DFT results

cod adsorbed on Al-terminated θ-CuAl2(001), cod: 1,5-cyclooctadiene
functional: rev-vdW-DF2
remark: this method missed its lab check
adsorption energy (negative if bound): -1.29 eV
formation energy (against CH4(g) and H2(g)): 6.90 eV

Al2Me6 adsorbed on α-cristobalite SiO2(101) with 4.9 single silanols per nm², molecular adsorption, coverage 0.61 nm⁻²
functional: r2SCAN+rVV10
remark: this method missed its lab check; partly dissociated, with a bond stretched by over 18%
adsorption energy (negative if bound): -0.73 eV

pyridine adsorbed on bare CoSi2(111), ending in a Si-Co-Si trilayer, molecular adsorption, coverage 0.91 nm⁻²
functional: vdW-DF2
remark: not checked against measurements
adsorption energy (negative if bound): -0.77 eV

PCl3 adsorbed on Si(100)-(2×1), with one OH and one H on each dimer, and every OH on the same side of the row, coverage 0.85 per nm², intact
functional: ωB97M-V//r2SCAN+rVV10
remark: not checked against measurements; at best metastable, as a reacted form is lower in r2SCAN+rVV10
adsorption energy (negative if bound): -0.50 eV

fluorinated α-Al2O3(0001) (15.3 bridging F/nm²) with adsorbed MoCl5, molecular adsorption, coverage 0.73 nm⁻²
functional: rev-vdW-DF2//r2SCAN+rVV10
remark: not checked against measurements
adsorption energy (negative if bound): -0.34 eV

CHCOH on Rh(211)
functional: RPBE//rev-vdW-DF2
remark: the same calculation in rev-vdW-DF2 missed its lab check
adsorption energy (negative if bound): -2.75 eV
formation energy (against CH4(g), H2O(g) and H2(g)): 2.89 eV

HfCl4 adsorbed on the clean β-Si3N4(0001) surface, molecular adsorption, coverage 0.67 nm⁻²
functional: r2SCAN+rVV10
remark: not checked against measurements; partly dissociated, with a bond stretched by over 18%; the surface is metastable, as it has a lower form
adsorption energy (negative if bound): -5.81 eV

AlMe3 adsorbed on GaN(0001), with three F for every four top Ga atoms, molecular adsorption, coverage 0.95 nm⁻²
functional: r2SCAN+rVV10
remark: not checked against measurements; the slab has an unscreened polarization field; counts from the monomer, though the vapour can be largely dimers; at best metastable, as a reacted form is lower in r2SCAN+rVV10; a bond of the surface opens
adsorption energy (negative if bound): -3.51 eV

HCl adsorbed on chlorinated monoclinic HfO2(-111), with 2.3 terminal Cl and 6.9 bridging Cl per nm², coverage 0.76 per nm², intact
functional: ωB97M-V//r2SCAN+rVV10
remark: not checked against measurements
adsorption energy (negative if bound): -0.28 eV

H2S adsorbed on bare Cu(100), coverage 0.99 per nm², intact
functional: rev-vdW-DF2
remark: the same calculation in r2SCAN+rVV10 missed its lab check
adsorption energy (negative if bound): -0.54 eV

CF4 on θ = 0.5 ML O (threefold hollows, 2×1) on Mo(110), molecular adsorption, coverage 0.89 nm⁻²
functional: rev-vdW-DF2
remark: not checked against measurements
adsorption energy (negative if bound): -0.18 eV

AlCl3 on fluorinated anatase-phase TiO2(101) with terminal and bridging F densities of 5.2 and 5.2 nm⁻², molecular adsorption, coverage 0.86 nm⁻²
functional: HSE06-D3//r2SCAN+rVV10
remark: not checked against measurements; counts from the monomer, though the vapour can be largely dimers
adsorption energy (negative if bound): -1.07 eV

Ta(110) with adsorbed OH and no other surface species or termination layer, molecular adsorption, coverage 0.81 nm⁻²
functional: r2SCAN+rVV10
remark: this method missed its lab check; at best metastable, as a reacted form is lower in r2SCAN+rVV10
adsorption energy (negative if bound): -5.30 eV

CF4 adsorbed on bare NiSi(010), in the setting Pnma, whose b is the shortest axis, coverage 0.89 per nm², intact
functional: r2SCAN+rVV10
remark: not checked against measurements; the thin slab distorts; the surface is metastable, as it has a lower form
adsorption energy (negative if bound): -0.21 eV

Al(C2H5)2Cl adsorbed on Al-terminated RuAl(100)
functional: RPBE//rev-vdW-DF2
remark: the same calculation in rev-vdW-DF2 missed its lab check
adsorption energy (negative if bound): -0.76 eV
formation energy (against Al(s), CH4(g), HCl(g) and H2(g)): 1.38 eV

HF adsorbed on the Si-terminated (10-11) surface of hexagonal MoSi2
functional: optB88-vdW//rev-vdW-DF2
remark: the same calculation in rev-vdW-DF2 missed its lab check
adsorption energy (negative if bound): -0.26 eV